An In atom (bonded to 5 O; 3.96 Å from the defect) at interstitial H (charge +1; as a hydroxyl; nearest metals Ga at 2.4 Å, In at 2.8 Å, Ga at 2.8 Å, Ga at 3.0 Å and In at 3.1 Å) in amorphous In-Ga-Zn oxide (In:Ga:Zn = 1:4:1) was studied in r²SCAN (remark: not checked against measurements; a learned potential made the glass; without the cell's charged background, about 0.2 eV higher per unit of positive charge; with the core hole its sign may differ), where its initial-state In 1s binding-energy shift (relative to its element's mean in the defect-free film) equals 0.44 eV and its initial-state In 1s binding-energy shift (relative to the same atom without the defect) equals 0.01 eV.
Within r²SCAN, an In atom (bonded to 6 O; to 5 O without the defect; 2.87 Å from the defect) at an O vacancy holding one H (charge +1; as H on metal; the missing O was bonded to 4 In; nearest metals In at 2.0 Å, In at 2.3 Å, In at 2.5 Å, In at 2.9 Å and Zn at 3.4 Å) in a-InZnO (In:Zn = 5:1) (remark: not checked against measurements; a learned potential made the glass; without the cell's charged background, about 0.2 eV higher per unit of positive charge; with the core hole its sign may differ) is found to have an initial-state In 1s binding-energy shift (relative to its element's mean in the defect-free film) of 0.47 eV and an initial-state In 1s binding-energy shift (relative to the same atom without the defect) of 0.19 eV.
Within r²SCAN, an In atom (neighbours O at 2.08, 2.17, 2.22, 2.34 and 2.36 Å; H at 1.83 Å; nearest metal Zn at 2.91 Å; 1.83 Å from the defect) at interstitial H (charge -1; as H on metal; nearest metals In at 1.8 Å, In at 1.9 Å, Zn at 2.9 Å, Zn at 3.0 Å and Zn at 3.2 Å) in a-InZnO (In:Zn = 1:1) (remark: not checked against measurements; a learned potential made the glass; usually not the lowest form at this charge; without the cell's charged background, about 0.2 eV higher per unit of positive charge; with the core hole its sign may differ) is found to have an initial-state In 1s binding-energy shift (relative to its element's mean in the defect-free film) of 0.00 eV and an initial-state In 1s binding-energy shift (relative to the same atom without the defect) of -0.21 eV.
An In atom (bonded to 5 O; 3.46 Å from the defect) at interstitial H (charge +1; as a hydroxyl; nearest metals In at 2.6 Å, Ga at 2.7 Å, In at 2.7 Å, In at 2.8 Å and In at 2.8 Å) in amorphous indium gallium zinc oxide with an atomic ratio of In:Ga:Zn = 3:1:1 was studied in r²SCAN (remark: not checked against measurements; a learned potential made the glass; without the cell's charged background, about 0.2 eV higher per unit of positive charge; with the core hole its sign may differ), where its initial-state In 1s binding-energy shift (relative to its element's mean in the defect-free film) equals 0.06 eV and its initial-state In 1s binding-energy shift (relative to the same atom without the defect) equals 0.00 eV.
Within r²SCAN, an In atom (bonded to 5 O; 3.54 Å from the defect) at interstitial H (charge -1; as H on metal; nearest metals In at 1.7 Å, In at 2.0 Å, In at 3.0 Å, In at 3.3 Å and In at 3.4 Å) in a-InGaO (In:Ga = 3:1) (remark: not checked against measurements; a learned potential made the glass; usually not the lowest form at this charge; without the cell's charged background, about 0.2 eV higher per unit of positive charge; with the core hole its sign may differ) is found to have an initial-state In 1s binding-energy shift (relative to its element's mean in the defect-free film) of 0.42 eV and an initial-state In 1s binding-energy shift (relative to the same atom without the defect) of -0.12 eV.
Within r²SCAN, an In atom (bonded to 5 O; 2.69 Å from the defect) (the lower in shift of 2 such) at interstitial H (charge +1; as a hydroxyl; nearest metals Zn at 2.4 Å, Zn at 2.5 Å, In at 2.6 Å, In at 2.7 Å and In at 2.7 Å) in a-InZnO (In:Zn = 1:3) (remark: not checked against measurements; a learned potential made the glass; without the cell's charged background, about 0.2 eV higher per unit of positive charge; with the core hole its sign may differ) is found to have an initial-state In 1s binding-energy shift (relative to its element's mean in the defect-free film) of 0.09 eV and an initial-state In 1s binding-energy shift (relative to the same atom without the defect) of 0.10 eV.
An In atom (bonded to 6 O; 3.58 Å from the defect) at interstitial H (charge +1; as a hydroxyl; nearest metals Ga at 2.3 Å, In at 2.7 Å, In at 2.7 Å, In at 2.9 Å and In at 2.9 Å) in amorphous indium gallium zinc oxide with an atomic ratio of In:Ga:Zn = 3:1:2 was studied in r²SCAN (remark: not checked against measurements; a learned potential made the glass; includes a lasting rearrangement of the glass; without the cell's charged background, about 0.2 eV higher per unit of positive charge; with the core hole its sign may differ), where its initial-state In 1s binding-energy shift (relative to its element's mean in the defect-free film) equals 0.03 eV and its initial-state In 1s binding-energy shift (relative to the same atom without the defect) equals -0.08 eV.
An In atom (bonded to 5 O; 3.34 Å from the defect) at interstitial H (charge -1; as H on metal; nearest metals Zn at 1.6 Å, Zn at 1.7 Å, In at 2.9 Å, In at 3.3 Å and Zn at 3.6 Å) in a-InZnO (In:Zn = 2:1) was studied in r²SCAN (remark: not checked against measurements; a learned potential made the glass; usually not the lowest form at this charge; includes a lasting rearrangement of the glass; without the cell's charged background, about 0.2 eV higher per unit of positive charge; with the core hole its sign may differ), where its initial-state In 1s binding-energy shift (relative to its element's mean in the defect-free film) equals 0.41 eV and its initial-state In 1s binding-energy shift (relative to the same atom without the defect) equals 0.10 eV.